| Formula | System | Theory | Remark | Highest filled level relative to the vacuum (on the atom's side) [eV] | Lowest empty level relative to the vacuum (on the atom's side) [eV] |
|---|---|---|---|---|---|
| In adatom on freestanding h-BN monolayer with a B vacancy, biaxially stretched by 6% | landing site, 71 atoms in the sheet supercell | HSE06+rVV10 on r2SCAN+rVV10 geometries | - | -6.60 | -1.72 |
| one Nb atom on free-standing pristine monolayer 1T-HfSe2 | where it lands, in a periodic sheet of 48 atoms | r2SCAN+rVV10 | - | -5.11 | -4.80 |
| one Na atom on free-standing monolayer 1H-MoSe2 with a vacancy of one Mo and all its six Se neighbours | where it lands, in a periodic sheet of 74 atoms | HSE06+rVV10 on r2SCAN+rVV10 geometries | - | -5.60 | -5.13 |
| single Nb atom on unsupported 1H-phase MoSe2 monolayer with a Mo vacancy and three of the Se atoms bonded to it also missing, cut from the upper face | adatom arriving from the upper side, at its relaxed position, 77-atom periodic layer | r2SCAN+rVV10 | - | -5.32 | -4.89 |
| one yttrium atom on an unsupported 1T-HfSe2 monolayer with two selenium vacancies, one on each side, at the closest possible distance | landing site, 46 atoms in the sheet supercell | HSE06+rVV10 on r2SCAN+rVV10 geometries | the spin state depends on the k-mesh | -4.35 | -4.04 |
| one Mn atom on free-standing monolayer 1H-MoSe2 with two neighbouring empty Se columns | where it lands, in a periodic sheet of 77 atoms | r2SCAN+rVV10 | - | -5.21 | -4.80 |
| Pb adatom on a free-standing 1H-MoSe2 monolayer with two neighbouring V_Se2 column vacancies, top and bottom Se missing in each | landing site, 77 atoms in the sheet supercell | HSE06+rVV10 on r2SCAN+rVV10 geometries | - | -5.55 | -4.38 |
| Cs/h-BN free-standing monolayer with a pentagon-heptagon grain boundary, tilt angle 21.8°, homoelemental N-N bonds (one Cs atom) | adatom arriving from the upper side, at its relaxed position, 96-atom periodic layer | r2SCAN+rVV10 | the cell has a second, opposite boundary | -2.31 | -2.25 |